[DFT-r2SCAN] rhombohedral ordered Mg0.25Hg0.75S in R3m, #160: formation energy = -0.55 eV per atom
[DFT-HSE06] tetragonal Ag2 Ba2 Pd2 Sb3 in I-4m2, #119: formation energy = -0.78 eV per atom
[LAK] tetragonal Al3 Ni1 Pt2 in P-4m2, #115 (remark: doubtful: it includes the strain energy of another functional's geometry): formation energy = -0.70 eV per atom
[DFT-PBEsol] tetragonal Ag8 Ga1 in I4/mmm, #139: formation energy = -0.02 eV per atom
[MACE-MPA-0 (machine-learned potential)] orthorhombic La1 Ni1 Sn2 in Cmcm, #63: formation energy = -0.66 eV per atom
[DFT-HSE06] monoclinic Fe7 Ni3 in C2/m, #12 (remark: doubtful: it includes the strain energy of another functional's geometry): formation energy = 0.02 eV per atom
[rVV10] C4H5NO4Se in P-1: formation energy = -0.33 eV per atom
[DFT-r2SCAN] tetragonal ordered SrMg0.25Zn0.75 in I4/mmm, #139: formation energy = -0.12 eV per atom
[DFT-r2SCAN] cubic Ga1 Ni1 Ta1 in F-43m, #216: formation energy = -0.39 eV per atom
[revTPSS] tetragonal P1 Pt5 Sc1 in P4/mmm, #123 (remark: doubtful: it includes the strain energy of another functional's geometry): formation energy = -0.82 eV per atom
[MACE-MPA-0 (machine-learned potential)] rhombohedral B6 Ca1 O12 Pb2 in R-3, #148: formation energy = -2.47 eV per atom
[mBEEF] monoclinic Al4 As4 Ga1 In1 Sb2 in C2/m, #12 (remark: doubtful: it includes the strain energy of another functional's geometry): formation energy = -0.08 eV per atom
[DFT-PBEsol] CuInSe2 in C2/m: formation energy = -0.27 eV per atom [experimental value: CuInSe2 (I-42d): formation enthalpy = -200 kJ/mol]
[DFT-PBEsol] cubic Ba3 O1 Sc1 in Pm-3m, #221: formation energy = -0.81 eV per atom
[DFT-r2SCAN] Ga4AlN2As3 in R3m: formation energy = -0.31 eV per atom
[DFT-PBEsol] orthorhombic Be1 Hg2 Te3 in Cmc21, #36: formation energy = -0.19 eV per atom
[rVV10] Sn4WSe10 in R3m: formation energy = -0.09 eV per atom
[DFT-r2SCAN] rhombohedral Cl6 K1 Rh1 in R-3, #148: formation energy = -0.92 eV per atom
[DFT-HSE06] monoclinic Ag1 Eu2 Pd2 in C2/c, #15: formation energy = -0.65 eV per atom
[DFT-r2SCAN] orthorhombic ordered CdS0.75Se0.25 in Pmc21, #26: formation energy = -0.78 eV per atom
[DFT-PBEsol] trigonal Al1 Ga7 N4 P4 in P3m1, #156 (remark: doubtful: it includes the strain energy of another functional's geometry): formation energy = -0.34 eV per atom
[rev-vdW-DF2] rhombohedral I6 Pb1 Pd1 in R-3m, #166: formation energy = -0.59 eV per atom
[BEEF-vdW] trigonal Mn2 Ni3 Zn1 in P-3m1, #164: formation energy = -0.15 eV per atom
[rev-vdW-DF2] HNiS2 in Pmn21: formation energy = -0.34 eV per atom